Computed values

Crystal & Case & Method & Remark & Shear-type domain boundary energy (Frenkel-Kontorova) [eV/nm] & Tensile-type domain boundary energy (Frenkel-Kontorova) [eV/nm] & Tensile DW width (FK model) [nm] \\
\hline
parallel-aligned WS2 bilayer undergoing in-plane interlayer translation from AbA BcB to AbA CaC registry & -2% in-plane biaxial strain, sites labeled bottom to top, uppercase for anions and lowercase for cations & LDA & not checked against measurements & 1.143 & 1.803 & 6.76 \\
bilayer H-MoTe2 at 0° twist with one layer sliding from the AbA BcB to the AbA CaC configuration & +2% in-plane biaxial strain, sites labeled bottom to top, uppercase for anions and lowercase for cations & LDA & not checked against measurements & 1.027 & 1.650 & 4.38 \\
SnS2 bilayer with antiparallel layers shifting laterally from AbC AcB to AbC BaC stacking order & at 2 GPa vertical pressure, sites listed from the bottom up, capitals for anions & optB86b-vdW & not checked against measurements; sensitive to the choice of valence shells & 1.067 & 1.728 & 3.94 \\
a bilayer of α-In2Se3 (fourfold side down) on α-In2Se3 (fourfold side up) sliding from AcBbA BcCaB to AcBbA CaAbC stacking & under a vertical pressure of 0.5 GPa, sites lettered from the bottom, anions in capitals & r2SCAN+rVV10 & not checked against measurements; a layer's own planes slip at some shifts, so it may keep its form only by symmetry & 0.746 & 1.360 & 5.89 \\
SnSe2 bilayer with antiparallel layers shifting laterally from AbC AcB to AbC BaC stacking order & -4% in-plane biaxial strain, sites labeled bottom to top, uppercase for anions and lowercase for cations & r2SCAN+rVV10 & not checked against measurements & 0.726 & 1.227 & 7.26 \\
a parallel bilayer of MoS2 sliding from AbA BcB to AbA CaC stacking & at +4% biaxial strain, sites lettered from the bottom, anions in capitals & rev-vdW-DF2 & not checked against measurements; sensitive to the choice of valence shells & 0.888 & 1.444 & 5.37 \\
bilayer of WSSe (Se-W-S from the bottom) on WSSe (S-W-Se from the bottom) sliding from AbA BcB to AbA CaC stacking & stacking order: bottom → top, anions: uppercase & optB86b-vdW & not checked against measurements; sensitive to the choice of valence shells & 0.913 & 1.437 & 6.99 \\
a parallel bilayer of WSe2 sliding from AbA BcB to AbA CaC stacking & at -1% biaxial strain, sites lettered from the bottom, anions in capitals & rev-vdW-DF2 & not checked against measurements; sensitive to the choice of valence shells & 0.967 & 1.509 & 6.65 \\
an antiparallel bilayer of PtS2 sliding from AbC AcB to AbC BaC stacking & sites lettered from the bottom, anions in capitals & optB86b-vdW & not checked against measurements; sensitive to the choice of valence shells & 0.914 & 1.522 & 5.00 \\
a parallel bilayer of MoSe2 sliding from AbA BcB to AbA CaC stacking & sites lettered from the bottom, anions in capitals & rev-vdW-DF2 & not checked against measurements; sensitive to the choice of valence shells & 0.920 & 1.471 & 5.93 \\
a parallel bilayer of InSe sliding from AbbA BccB to AbbA CaaC stacking & sites lettered from the bottom, anions in capitals & r2SCAN+rVV10 & not checked against measurements & 0.653 & 1.097 & 6.07 \\
HfS2 bilayer with antiparallel layers shifting laterally from AbC AcB to AbC BaC stacking order & at 2 GPa vertical pressure, sites listed from the bottom up, capitals for anions & rev-vdW-DF2 & not checked against measurements; sensitive to the choice of valence shells & 0.910 & 1.415 & 5.35 \\
bilayer of α-In2Se3-type In2S3 (fourfold side up) on α-In2Se3-type In2S3 (fourfold side down) sliding from AbBcA BaCcB to AbBcA CbAaC stacking & stacking order: bottom → top, anions: uppercase & LDA & not checked against measurements; a layer's own planes slip at some shifts, so it may keep its form only by symmetry & 0.752 & 1.375 & 5.93 \\
bilayer of α-In2Se3-type Ga2Se3 (fourfold side up) on α-In2Se3-type Ga2Se3 (fourfold side down) sliding from AbBcA BaCcB to AbBcA CbAaC stacking & stacking order: bottom → top, anions: uppercase & r2SCAN+rVV10 & not checked against measurements & 0.732 & 1.320 & 7.44 \\
a parallel bilayer of WSi2N4 sliding from AbBcBbA BcCaCcB to AbBcBbA CaAbAaC stacking & sites lettered from the bottom, anions in capitals & r2SCAN+rVV10 & not checked against measurements & 1.699 & 2.832 & 12.24 \\
bilayer of MoSSe (Se-Mo-S from the bottom) on MoSSe (S-Mo-Se from the bottom) sliding from AbA BcB to AbA CaC stacking & stacking order: bottom → top, anions: uppercase & optB86b-vdW & not checked against measurements; sensitive to the choice of valence shells & 0.881 & 1.415 & 6.50 \\